DFT results

With PBEsol, we obtain for the band of the bend of GeH bonded to Ge and two Si (the lower in wavenumber of 2 such; one mode per cell) at the reacting site after the step H2O(g) → OH* + H* (at the two atoms of one dimer (bare Ge and bare Ge)) on Si(001)-(2×1) surface terminated with hydrogen except at the reaction site (computational cell 2.4 nm² in area) (remark: not checked against measurements; the product may have lower forms; rough, from few k-points) an in-plane IR intensity per cell (x + y) of 220 km/mol.

With rev-vdW-DF2, we obtain for the band of the Si-O stretch of OH bonded to Si (mixed with the motion of the slab's own bonds; the higher in wavenumber of 2 such; 2 modes per cell) at the reacting site before the step O-H* + O-Hf(C5H5)(NMe2)2* → (O)2Hf(C5H5)(NMe2)* + HNMe2 (earlier: HfCp(NMe2)3 binds at O-H and loses NMe2 as HNMe2) on amorphous SiO2 with 4.1 OH per nm² (1.5 nm² cell) (remark: not checked against measurements; one small patch, and a learned potential made the glass) an out-of-plane IR intensity per cell of 300 km/mol.

Calculations on the band of the rock of CH3 bonded to N (the 2nd highest in wavenumber of 3 such; 3 modes per cell) at the reacting site after the step Si-H* + Hf(NMe2)4 → Si-Hf(NMe2)3* + HNMe2 on H-terminated Si0.5Ge0.5(100)-(2×1) (one H per dimer atom) (computational cell 1.2 nm² in area) with PBEsol (remark: not checked against measurements; one random arrangement of the alloy; the product may have lower forms) yield an out-of-plane IR intensity per cell of 4.1 km/mol.

Calculations on the band of the rock of NH2 bonded to Si (the lower in wavenumber of 2 such; 4 modes per cell) on amorphous Si3N4 surface carrying 4.3 × 10¹⁴ NH2/cm² and 4.3 × 10¹⁴ NH/cm² (computational cell 1.2 nm² in area) with r²SCAN+rVV10 (remark: not checked against measurements; one small patch, and a learned potential made the glass) yield an out-of-plane IR intensity per cell of 37 km/mol.

With rev-vdW-DF2, we obtain for the band of the bend of OH bonded to two Hf (the highest in wavenumber of 3 such; one mode per cell) at the reacting site after the step OH* + EtSH → SEt* + H2O on hydroxylated monoclinic HfO2(-111) with terminal and bridging OH densities of 2.3 and 2.3 nm⁻² respectively (computational cell 1.3 nm² in area) (remark: not checked against measurements; the product may have lower forms) an out-of-plane IR intensity per cell of 1.0 km/mol.

With PBEsol, we obtain for the band of the bend of OH bonded to two Al (the 3rd highest in wavenumber of 3 such; one mode per cell) at the reacting site before the step O-H* + HfCl4 → O-HfCl3* + HCl on hydroxylated alpha-Al2O3 (0001) carrying 15.3 × 10¹⁴ bridging OH/cm² (computational cell 1.4 nm² in area) (remark: not checked against measurements; less sure, as it couples to atoms that were held) an out-of-plane IR intensity per cell of 4.5 km/mol.